First-principles data

| Crystal | System | Method | Remark | Vacuum work function [eV] |
|---|---|---|---|---|
| HfZrTi2Se8 | freestanding sheet, +1% in-plane uniaxial strain perpendicular to the shortest lattice vector, other dimensions fixed | LDA | doubtful | 5.6 |
| WReSeS3 | freestanding sheet | r²SCAN | doubtful | 4.2 |
| vanadium(III) chloride | freestanding sheet | PBEsol | - | 5.7 |
| americium oxybromide | freestanding sheet, +1.5% in-plane biaxial strain | TM | doubtful | 5.2 |
| vanadium(III) bromide | freestanding sheet | PBEsol | - | 5.4 |
| zirconium silicon telluride | freestanding sheet, uniaxial strain of +3% parallel to the shortest primitive vector | LDA | - | 5.0 |
| NbWTe4 | freestanding sheet, in-plane uniaxial ε = +1%, ⊥ shortest lattice translation | r²SCAN | - | 5.1 |
| WMo2ReS8 | sheet, +2% uniaxial strain along a shortest lattice vector, other dimensions held | PBEsol | - | 4.1 |
| GeSeTe | freestanding sheet, +0.5% in-plane biaxial strain | r²SCAN | doubtful | 5.4 |
| NbSnSe4 | sheet | PBEsol | - | 5.4 |
| Re2S2SeTe | freestanding sheet | PBEsol | doubtful | 4.6 |
| PdNb2Se6 | freestanding sheet | r2SCAN+rVV10 | - | 5.4 |